DFT results

Within r2SCAN, a Ga1 S4 Y5(310) slab [I4/m] is found to have a surface energy γ of 0.8 J/m2.

Within DD-r2SCANH with spin-orbit coupling, Ga5Al3SiO14 [Cm] is found to have a DD-r²SCANH E_g(min. direct) − E_g(fundamental) of 0.05 eV.

Within r2SCAN, the Heᵢ defect in Al3 La2 Ni7 [P2/m] is found to have a He-induced change in net cell magnetic moment (one atom added) of 0.00 Bohr magnetons.

Mo3 Na2 Se4 [P1̄] was studied in r2SCAN, where its enthalpy of formation equals -0.8 eV atom⁻¹.

Within optB86b-vdW, LiAlNb2TeSe3Cl3 [R3] is found to have an atomic volume of 25 Å3/atom.

Within r2SCAN+rVV10, Al1 Cu1 Mg3 Te5 [C222] is found to have a K_0 of 45 GPa.

Within PBEsol, Al2 Co3 Ga4 Ir2 [P3̄m1] is found to have a ρ_calc of 10.12 g/cm^3, a decomposition energy ΔE_d (compound minus competing phases) of 84 meV per atom and an electronic DOS g(E_F) of 0.32 per eV per atom.

Within DD-r2SCANH with spin-orbit coupling, thortveitite-type indium pyrosilicate is found to have a computed E_gap of 6.4 eV.

Bi4 Pt5 Sc3 [P4̄3m] was studied in r2SCAN+rVV10, where its atomic volume equals 22 Å3/atom.

Within r2SCAN+rVV10, Ba2 Ge3 Si1 [Pnma] is found to have a ⟨γ⟩_Wulff of 0.64 J/m2, a Wulff area fraction of the main facet family of 22 %, a flatness of the equilibrium crystal habit of 1.02, an elongation of the Wulff shape of 1.01, a sphericity Ψ of the equilibrium particle shape of 0.96 and a ΔE_f (5 nm particle) of -0.446 eV atom⁻¹.

Within r2SCAN+rVV10, NaAgNi2V2O8 [P21/m] is found to have a maximum local moment m_max of 1.62 Bohr magnetons, a μ_0M of 0.00 T and an energy gain of the FM state over the most stable alternative spin configuration of -6 meV per magnetic atom.

Within r2SCAN, Nb1 Rb1 Se2 [P6₃/mmc] is found to have an electronic dielectric permittivity ε_el (r2SCAN meta-GGA) of 11.67.

Cs1 O12 Ta1 W3 [R3̄] was studied in HSE06, where its atomic volume equals 16 Å3/atom.

Au1 Ga1 O2 [P6₃/mmc] was studied in r2SCANh, where its total magnetic moment per atom equals 0.0 Bohr magnetons per atom.

Al3 As1 La6 Mg1 Se13 [P3] was studied in r2SCAN, where its total magnetic moment per atom equals 0.0 Bohr magnetons per atom.

As2 Ba1 O8 Sr2 [R3̄m] was studied in HSE06 with spin-orbit coupling where it matters, over all directions, where its electron effective mass equals 0.41 m₀.

Within r2SCAN+rVV10, Br2 Cd4 S3 [I4̄m2] is found to have a computed lowest direct bandgap of 1.93 eV.

a F1 In1 Ra2 Sb2(100) slab [P4₂/mcm] was studied in r2SCAN+rVV10, where its surface energy γ equals 0.5 J/m2.

Within r2SCAN+rVV10, Bi2O3 [P21/m] is found to have a total magnetic moment per atom of 0.0 Bohr magnetons per atom.

a Cu1 F16 Rb1 Sc2 Zr2(001) slab [P1̄] was studied in r2SCAN (remark: perhaps lowered by a distortion), where its surface energy γ equals 0.8 J/m2.

Al2 C4 N4 Ta5 [P3̄m1] was studied in r2SCAN, where its atomic volume equals 11 Å3/atom.

Nb3F7 [Cmce] was studied in r2SCAN+rVV10, where its atomic volume equals 14 Å3/atom.

Within LDA, the (10-12) surface of CdScHf2N2 [P63/mmc] is found to have a workfunction of 3.7 eV.

Within r2SCAN, V3AuC2 [P2/m] is found to have an enthalpy of formation of -0.5 eV atom⁻¹.

C3 Lu1 Ta2 [Immm] was studied in r2SCAN, where its enthalpy of formation equals -0.7 eV atom⁻¹.

Within r2SCAN+rVV10, anti-Th3P4-type Gd₄Sb₃ is found to have a modulus of elasticity in shear of 37 GPa and a modulus of elasticity in tension of 95 GPa.

Li1 Pt2 [P3̄m1] was studied in r2SCAN+rVV10, where its ρ_calc equals 15.48 g/cm^3, its cohesive energy (E_coh) equals 4.98 eV atom⁻¹ and its electronic DOS g(E_F) equals 0.448 per eV per atom.

Al2 Eu3 O12 Si3 [Ia3̄d] was studied in r2SCAN, where its modulus of elasticity in shear equals 90 GPa and its modulus of elasticity in tension equals 228 GPa.

a Hf2 N4 Y1 Zr1(210) slab [P2₁/m] was studied in r2SCAN, where its workfunction equals 1.8 eV.

Ga1 N1 Sc2 [P6₃/mmc] was studied in r2SCAN, where its K_0 equals 118 GPa.

Au4 Ca2 K1 [I4/mmm] was studied in r2SCAN, where its ρ_calc equals 8.73 g/cm^3, its cohesive energy (E_coh) equals 3.30 eV atom⁻¹ and its electronic DOS g(E_F) equals 0.34 per eV per atom.

Within HSE06, K1 Mo1 Pb12 S14 [R3̄] is found to have a computed E_gap of 1.1 eV.